Simulation summary

struvite (NH4MgPO4·6H2O); DFT-HSE06; theoretical least direct gap 6.76 eV; theoretical band gap with spin-orbit coupling 6.72 eV
Ag2MgScF7 [No. 44]; DFT-r2SCAN; quadrupole coupling size (Sc) 11.8 MHz; highest NQR line (Sc) 2.43 MHz
La4AuSe3 [No. 13]; r²SCAN+rVV10; electrons per atom (filled shells, Se 4p) 4.4; band centre from the Fermi level (filled shells, Se 4p) -4.20 eV
Er2V2O7 [Fd-3m]; r²SCAN+U; Curie temperature without 4f moments 60 K; mean field temperature without 4f moments 87 K; Curie Weiss temperature without 4f moments 87 K; magnon bandwidth 60 meV; spin wave stiffness 106 meV Å²; exchange stiffness 0.69 pJ/m
PuCoSn [No. 189]; DFT-r2SCAN; net moment 1.49 μB per atom
fresnoite (Ba2TiSi2O8); DFT-r2SCAN; quadrupole coupling size (Ti) 8.04 MHz; highest NQR line (Ti) 1.72 MHz; field gradient Vzz (Si) 2.99 ×10²¹ V/m²; field gradient's asymmetry (Si) 0.99
Cu2CoO4 [No. 227]; r²SCAN+U; shear modulus 66.0 GPa; Young's modulus 177 GPa; Poisson ratio 0.34; density 5.91 g/cm³; hydrostatic bulk modulus 185 GPa; universal anisotropy index 0.53
C10H10N2S6Zn [No. 15]; r²SCAN+rVV10; energy above hull 187 meV/atom; cohesive energy 4.55 eV/atom; density 1.77 g/cm³
Mg3Rh2Sn2 [No. 166]; DFT-r2SCAN; states at the Fermi level 0.32 per eV per atom
TaW2Mo3 [No. 123]; DFT-r2SCAN; shear modulus 129 GPa; Young's modulus 334 GPa; Poisson ratio 0.30; density 14.4 g/cm³; hydrostatic bulk modulus 278 GPa; universal anisotropy index 0.17
ZrNi2Pt [No. 63]; DFT-r2SCAN; energy of formation -0.71 eV per atom
CaPd5Ge2 [No. 71]; DFT-r2SCAN; volume 17.3 Å³ per atom
TaV2Ru [No. 216]; DFT-r2SCAN; volume 14.6 Å³ per atom
C14H11N3O2S [No. 2]; r²SCAN+rVV10; field gradient Vzz (S) -21.4 ×10²¹ V/m²; field gradient's asymmetry (S) 0.70; quadrupole coupling size (S) 35.9 MHz; highest NQR line (S) 19.4 MHz
MnFeGe [No. 62]; DFT-r2SCAN; volume 13.3 Å³ per atom
BaCu3F9 [Amm2]; r²SCAN shifted to the HSE06 gap; theoretical onset above band gap 0.09 eV; onset of direct absorption at 10 per μm 1.19 eV; direct absorption at 589 nm 1.5 per μm; efficiency of an ideal solar cell 0.5 μm thick by direct absorption 29.6 %
Rb3La2PaSe6 [No. 12]; r²SCAN+rVV10; nearest neighbours (Pa–Se) 2.94 Å; nearest neighbours (La–Se) 3.03 Å; nearest neighbours (Rb–Se) 3.41 Å
Mg3Pt2Hg [No. 123]; DFT-r2SCAN; interband ε2 (3 eV) 7.1; interband ε2 (5 eV) 3.9
SrTaO3 [No. 127]; DFT-r2SCAN; wavelength (dip in reflectance) 420 nm; reflectance (dip in reflectance) 2 %
Sc2MnNi9 [No. 123]; DFT-r2SCAN; absorption of a small sphere in water (400 to 700 nm) 11 μm²/μm³; absorption of a small sphere in water (700 to 1350 nm) 4.2 μm²/μm³
N2S3Cl2 [No. 4]; r²SCAN+rVV10; electron mass (at 4° from a) 0.67 m_e; electron mass (along b) 3.0 m_e; electron mass (at 4° from the normal to the ab plane) 11 m_e
InPSe2S2 [No. 5]; r²SCAN+rVV10; hole mass (at 14° from c) 0.70 m_e; hole mass (along b) 0.71 m_e; hole mass (at 14° from the normal to the bc plane) 1.1 m_e
β-ZnMoO4; DFT-r2SCAN; mean electron mass 1.30 electron masses
BaMgAu2Al2 [No. 164]; DFT-r2SCAN; wavelength (dip in reflectance) 550 nm; reflectance (dip in reflectance) 49 %